β-Si3N4(0001) surface with 6.0 NH2 and 6.0 NH groups per nm², Zr atom (in C7H13N2Zr; bonded to 2 N and 5 C, and to N of the surface) of the adsorbed product of the step N-Zr(C5H5)(NMe2)2* + NH3 → N-Zr(C5H5)(NH2)(NMe2)* + HNMe2 (earlier: ZrCp(NMe2)3 binds at N-H and loses NMe2 as HNMe2), adsorbed at a surface density of 0.67 × 10¹⁴ per cm²
functional: PBEsol ΔSCF on r2SCAN+rVV10 geometries
remark: its lab check passed, but had no case like this; its calibration, in a metal, may not carry over; the product may have lower forms; less sure for a transition metal in a compound
core-level Zr 3d5/2 binding energy (from the vacuum level of the adsorbate-free surface, calibrated to one measured line): 184.31 eV

model W native-oxide surface (amorphous WO3, 4.1 OH sites/nm²) with respect to amorphous SiO2 (4.1 OH sites/nm²), initial uptake of bis(acetylacetonato)dicarbonylruthenium with no inhibitor, precursor pressure at the surface 10 Pa
functional: transition-state theory on HSE06-D3(BJ)//r2SCAN+rVV10 (no better than guessing on published processes)
remark: r2SCAN+rVV10 missed its lab check on sticking probabilities; first steps on ideal surfaces, not a film's selectivity; one patch of a glass that a learned potential made; the limits are for a further step that takes 1 s or no time; the slab has a lower form; this approach missed its lab check on selectivity; uptake on SiO2 is rough; uptake on oxidised W may be too high
lower limit of log10 of the uptake rate on oxidised W over that on SiO2 (150 °C): 3.4
upper limit of log10 of the uptake rate on oxidised W over that on SiO2 (150 °C): 10.3

gas-phase reaction Sr(allyl)2 → Sr(allyl) + allyl
functional: ωB97M(2)//PBE0-D3(BJ)
remark: not checked against measurements
bond dissociation enthalpy at 298 K: 229.9 kJ/mol

a-InGaZnO4 model prepared by cooling at 270 K/ps, O atom (bonded to 2 In and 2 Zn; 3.56 Å from the defect) at interstitial H (charge +1; as a hydroxyl; nearest metals Zn at 2.4 Å, Zn at 2.5 Å, Zn at 2.6 Å, Ga at 2.6 Å and In at 2.6 Å)
functional: HSE06 on r2SCAN geometries
remark: such values missed their lab check; a learned potential made the glass
quadrupole coupling C_Q of ¹⁷O: 2.07 MHz